Calculated properties

At the BEEF-vdW on rev-vdW-DF2 geometries level, an ordered monolayer of the amine C8H19N (R-NH2 → RNH2*, R = octyl) on adsorbate-free β-phase Ga2O3(010) (2-molecule cell, 2.91 molecules/nm²) (remark: not checked against measurements; the uncoated surface has a lower, rebuilt form; includes a rearrangement of the surface) shows a monolayer formation energy per molecule from the uncoated substrate and the vapor (negative values favorable) of -1.92 eV.